Simulation summary

| formula | space group | case | method | result |
|---|---|---|---|---|
| Sc2Ta3C4 | C2/m | - | MACE-MPA-0 (machine-learned potential) | volume per atom 13 Å³ per atom |
| strontium zirconium oxide (SrZrO3) | C2/c | (001)-oriented surface, 8.3 Å film | SevenNet-0 (machine-learned potential) | E_surf 0.8 J/m² |